N on O's site with added H near the interface of amorphous HfO2 on amorphous InGaZn4O7, 2.7 Å into the amorphous InGaZn4O7 from interface 1 by HISS (remark: one site in one model; includes a wider rearrangement of the stack; an unsure charge correction; its depth differs with its charge; the passivant doesn't stay bonded at the defect; not checked against measurements) -> ΔE_pass relative to H2 molecules, E_F at mid-gap of a-InGaZn4O7 (negative = exothermic) -2.49 eV
Si vacancy with added 4 H near the interface of pseudomorphic Si0.75Ge0.25 on Si(001), 3.4 angstroms inside the silicon from interface 1 by HSE06 (remark: one site in one model; a nearby site is lower; a lower state of another sort isn't counted; not checked against measurements) -> passivation energy referenced to molecular H2 (negative = exothermic, E_F at mid-gap of Si0.75Ge0.25) -3.13 eV
dangling bond on twofold Al-coordinated O with H added near the interface between amorphous Al2O3 and a WSe2 monolayer, at a depth of 1.5 Å in amorphous Al2O3 from interface 1 by HSE06+D3(BJ) (remark: one site in one model; a lower structure may be missing; not checked against measurements) -> passivation energy with atoms taken from or released to H2 molecules, E_F at mid-gap of 1L WSe2 (negative exothermic) -1.85 eV
Ti_Si + H near the HfO2/SiO2/Si0.75Ge0.25(001) interface, Si0.75Ge0.25 pseudomorphically strained to Si, 3.2 Å beneath interface 1 in Si0.75Ge0.25, upper (001) Si0.75Ge0.25–SiO2 interface by HSE06 (remark: one site in one model; not checked against measurements) -> passivation energy referenced to molecular H2 (negative = exothermic, E_F at mid-gap of Si0.75Ge0.25) 0.07 eV
Ti on Ga's site with added H near the interface of amorphous Al2O3 on β-Ga2O3(-201), interface 1, 2.3 Å deep in β-Ga2O3 by HISS (remark: one site in one model; its depth differs with its charge; not checked against measurements) -> passivation reaction energy (negative if exothermic) exchanging atoms with H2 molecules (Fermi level at mid-gap of β-Ga2O3) -1.02 eV
Ti_Si–H complex near the Si(001)/Si4O5N2 interface, 3.1 angstroms inside the silicon from interface 1 by r2SCAN (remark: one site in one model; not checked against measurements) -> ΔE_pass (molecular H2 reference, E_F at Si midgap, negative if exothermic) 0.25 eV
O-vacancy–H complex near the interface of HfO2 on SiO2 on Si(001) (model 2), 0.8 Å from the upper (001) face of Si, interface 1, into amorphous SiO2 by HISS (remark: one site in one model; not checked against measurements) -> ΔE_pass (molecular H2 reference, E_F at Si midgap, negative if exothermic) 1.07 eV
P_Si–H complex near the SiO2/Si(001) interface (model 3), 0.3 angstroms inside the silicon from interface 1 by r2SCAN (remark: one site in one model; the passivant doesn't stay bonded at the defect; not checked against measurements) -> ΔE_pass (molecular H2 reference, E_F at Si midgap, negative if exothermic) -1.20 eV